Within PBE+D3(BJ), a nanosheet of TaSnTe4 in P2/m (2L) (remark: doubtful: the k-mesh, or the interpolation on it, may be too coarse) is found to have a density of states within about 0.2 eV of the Fermi level of 0.308 states/eV per atom. Within DFT-PBEsol, a (110)-oriented CuSn4 surface in Ccce (11.1 Å thick film) (remark: doubtful) is found to have a density of states within about 0.2 eV of the Fermi level of 0.462 states/eV per atom. Within r2SCAN+SOC, the (100) surface of SnPb2CGe2 in I-4m2 (8.3 Å film) (remark: doubtful) is found to have a density of states within about 0.2 eV of the Fermi level of 0.290 states/eV per atom. Within DFT (LDA), a (11-20)-oriented TaWN2 surface in P3m1 (9.0 Å thick film) is found to have a density of states within about 0.2 eV of the Fermi level of 0.425 states/eV per atom. Within DFT-PBEsol, the (001) surface of Ni in Fm-3m (12.1 Å film) is found to have a density of states within about 0.2 eV of the Fermi level of 1.653 states/eV per atom, a spin polarisation near the Fermi level of -79.76 % and a largest spin moment on one atom of 0.772 μB. Within DFT-PBE, the (010) surface of NbW2Mo2 in Cm (9.0 Å film) is found to have a density of states within about 0.2 eV of the Fermi level of 0.804 states/eV per atom. Within DFT-PBE, a film with its surfaces parallel to the (111) planes of PtFe3 (approximately 8 Å thick, with Au on the outermost Pt sites) is found to have a density of states within about 0.2 eV of the Fermi level of 1.092 states/eV per atom, a spin polarisation near the Fermi level of -67.76 % and a largest spin moment on one atom of 2.719 μB. Within DFT (LDA), a (001)-oriented TiCoSi surface in Pnma (10.2 Å thick film) is found to have a density of states within about 0.2 eV of the Fermi level of 1.031 states/eV per atom. Within r2SCAN+D3(BJ), a (110)-oriented B2 LiAg surface (11.1 Å thick film) is found to have a density of states within about 0.2 eV of the Fermi level of 0.287 states/eV per atom. Within DFT (LDA), a (010)-oriented NbW2 surface in Fmmm (11.4 Å thick film) is found to have a density of states within about 0.2 eV of the Fermi level of 0.801 states/eV per atom. Within DFT (LDA), Fe2CuNi in P4/mmm is found to have a density of states within about 0.2 eV of the Fermi level of 0.768 states/eV per atom, a mean Fermi velocity of 3.757 10⁵ m/s, a spin polarisation near the Fermi level of -60.55 % and a largest spin moment on one atom of 2.780 μB. ZrTiSi2 in Pmc21 was studied in DFT (LDA), where its density of states within about 0.2 eV of the Fermi level equals 0.296 states/eV per atom. The (100) surface of IrO2 in P42/mnm (9.1 Å film) was studied in DFT-PBE, where its density of states within about 0.2 eV of the Fermi level equals 0.787 states/eV per atom. a (10-11)-oriented Ag surface in R-3m (4.9 Å thick film) was studied in DFT (LDA), where its density of states within about 0.2 eV of the Fermi level equals 0.307 states/eV per atom. Within DFT (LDA), a nanosheet of 1T-VTe2 (2L) is found to have a density of states within about 0.2 eV of the Fermi level of 0.800 states/eV per atom, a spin polarisation near the Fermi level of -8.11 % and a largest spin moment on one atom of 0.569 μB. a (100)-oriented CoNiSi4 surface in C2/m (12.3 Å thick film) was studied in DFT-PBEsol, where its density of states within about 0.2 eV of the Fermi level equals 0.259 states/eV per atom. a (10-10)-oriented Ru surface (18.8 Å thick film) was studied in LDA (VWN), where its density of states within about 0.2 eV of the Fermi level equals 1.093 states/eV per atom. Ti2WGe6 in C222 was studied in DFT (LDA), where its density of states within about 0.2 eV of the Fermi level equals 0.315 states/eV per atom. Fe2PtPd in Pmmm was studied in DFT-PBEsol, where its density of states within about 0.2 eV of the Fermi level equals 0.647 states/eV per atom, its mean Fermi velocity equals 4.432 10⁵ m/s, its spin polarisation near the Fermi level equals -45.39 % and its largest spin moment on one atom equals 2.871 μB. Within DFT-PBE, a (010)-oriented ZrTiNbN3 surface in Imm2 (4.4 Å thick film) is found to have a density of states within about 0.2 eV of the Fermi level of 0.514 states/eV per atom. Within DFT-PBEsol, a (001)-oriented C54 TiSi2 surface (4.3 Å thick film) is found to have a density of states within about 0.2 eV of the Fermi level of 0.793 states/eV per atom. Within DFT-PBEsol, a (001)-oriented α-Sr2CrO4 surface in I4/mmm (12.7 Å thick film) is found to have a density of states within about 0.2 eV of the Fermi level of 0.419 states/eV per atom, a spin polarisation near the Fermi level of 95.91 % and a largest spin moment on one atom of 1.764 μB. Within DFT-PBEsol, GeSb2Te4 in R-3m (remark: doubtful) is found to have a density of states within about 0.2 eV of the Fermi level of 0.326 states/eV per atom. RuNi in P4/mmm was studied in DFT-PBEsol, where its density of states within about 0.2 eV of the Fermi level equals 1.433 states/eV per atom and its mean Fermi velocity equals 3.563 10⁵ m/s.